Computed values

Formula	Case	Functional	Remark	Vertical offset of S above the highest atoms of the clean substrate [angstrom]	S–Ti nearest-neighbour distance [angstrom]	net Bader charge of S [e]
subsurface interstitial S under the Ti(0001) surface	1.9 S atoms/nm², most stable site 2.15 to 4.3 Å deep	rev-vdW-DF2	magnetic, but relaxed without spin	-3.22	2.31	-1.66